MgBeSe2 (I-42d), temperature: 600 K by DFT (r2SCAN) -> cubic forces at classical thermal displacements percent of harmonic 26, four phonon percent of heat carrying phonons scattering 14, tunnelling percent of conductivity 2